Simulation summary

DFT-PBEsol predicts that GaIn$_2$SbN$_4$ [Amm2] (in the unit cell of In$_2$GaAlN$_4$) has a DOS within ~0.2 eV of E$_F$ of 0.268 states/eV per atom.

DFT-r2SCAN predicts that aluminum titanium oxide (Al$_2$Ti$_2$O$_7$) [C2/c] (uniaxial [001] strain of +2.25%, laterally clamped) has a calculated band-gap energy of 4.0 eV.

PET-MAD-S 1.6 (machine-learned potential) predicts that lead mercury sulfide (Pb$_3$HgS$_4$) [P4/mmm] has an E$_{form}$ of -0.5 eV atom⁻¹.

EAM (force field) gives intermetallic Ta$_8$Mo [I4/mmm] a K$_0$ of 198 GPa.

HSE06+D3(BJ) gives C$_8$H$_6$Cl$_4$ [P-1] a calculated minimum direct band gap of 4.330 eV.

DFT-r2SCAN predicts that intermetallic HfRhGa [P-62m] has a calculated band-gap energy of 0.0 eV.

SevenNet-l3i5 (machine-learned potential) predicts that intermetallic TiW$_5$Al$_2$ [P-4m2] has an elastic stiffness coefficient c$_{44}$ of 68.61 GPa, a ν$_{VRH}$ of 0.331, a longitudinal wave velocity of the polycrystalline aggregate of 4.894 km s⁻¹, a transverse elastic wave velocity in the polycrystal of 2.459 km s⁻¹ and a Debye temperature from elastic constants of 327.9 K.

DFT-PBEsol predicts that Ni8AgAu3 [P-6m2] (on the lattice of Ni8AgIn3) has a magnetic moment of 0.3 μB per atom.

MACE-MPA-0 (machine-learned potential) gives palladium nickel boride (PdNi$_3$B$_2$) [Fmm2] (uniaxial strain ε = +2% along [100]) a V/N of 10 Å3/atom.

DFT-r2SCAN gives titanium zirconium bismuth phosphide (Ti$_3$ZrBi$_2$P$_2$) [P-6m2] (under 5 GPa) a lattice parameter along the a axis of 3.672 Å, a c-axis lattice parameter of 25.77 Å, a theoretical density of 7.889 g/cm3, a mean distance to the closest neighbouring atom of 2.563 Å, a shortest bond length from Bi to its first coordination sphere of 2.866 Å and a longest Bi–neighbour distance in the first coordination sphere of 2.979 Å.

DFT-HSE06 predicts that intermetallic Fe$_3$CoPtNi$_7$ [Pmmm] ((001)-plane biaxial strain: +0.5%) has a V/N of 12 Å3/atom.

DFT-r2SCAN predicts that intermetallic NiAg$_8$ [I4/mmm] (remark: doubtful: the k-mesh, or the interpolation on it, may be too coarse) has a DOS within ~0.2 eV of E$_F$ of 0.317 states/eV per atom.

PBEsol+D3 gives carbon ditelluride (CTe$_2$) [Pbcn] (remark: doubtful) a harmonic mean of the directional hole effective masses of 0.522 m_e.

PET-OMat-S (machine-learned potential) predicts that InBP2 [P3m1] (-0.75% biaxial strain in the (0001) plane) has a strain-induced change in total energy of 0.850 meV/atom and an average in-plane stress (tensile positive) of -0.963 GPa.

r2SCAN+D3(BJ) gives indium gallium telluride (InGaTe$_3$) [R3m] an E$_{form}$ of -0.3 eV atom⁻¹.

DFT-r2SCAN predicts that intermetallic CaNiSn [P4/nmm] (uniaxial strain ε = -2% along [001]) has a lattice parameter along the a axis of 4.471 Å, a c-axis lattice parameter of 6.668 Å, a theoretical density of 5.419 g/cm3, a mean distance to the closest neighbouring atom of 2.736 Å, a shortest bond length from Ca to its first coordination sphere of 3.051 Å and a longest Ca–neighbour distance in the first coordination sphere of 3.362 Å.

DFT-HSE06 predicts that tetragonal silver thiogallate (remark: doubtful: two programs disagree under PBEsol) has a calculated minimum direct band gap of 2.272 eV. When AgGaS2 (I-42d) is measured, the band gap is 2.75 eV (298 K).

DFT-HSE06 gives pyrochlore Bi2Sn2O7 [Fd-3m] (-2% biaxial strain in the (110) plane) a V/N of 13 Å3/atom.

DFT-PBEsol predicts that Si$_4$Ge$_3$Sn [Pmm2] has a V/N of 23 Å3/atom.

HSE12 predicts that alpha-germanium telluride (+4.5% shear, axes [1-100] and [11-20]) has a calculated minimum direct band gap of 1.073 eV.

DFT-PBEsol gives intermetallic TiNi$_5$ [P6$_3$/mmc] a transverse elastic wave velocity in the polycrystal of 3.066 km s⁻¹ and a Debye temperature from elastic constants of 455.9 K.

DFT-PBEsol gives intermetallic Co$_4$Ni$_3$Ga [I4/mmm] ((001)-plane biaxial strain: +0.5%) a magnetic moment of 0.9 μB per atom.

CHGNet 0.3.0 (machine-learned potential) predicts that UFe₃B₂ [P6/mmm] (+1.5% biaxial strain in the (0001) plane) (remark: without LO-TO splitting) has a top zone-centre optical mode of 473 cm⁻¹.

WC predicts that bcc Fe [Im-3m] (spins parallel) has a magnetic moment of 2.1 μB per atom. In the lab, Fe (Im-3m) shows a saturation moment per atom of 2.2 μB (bulk).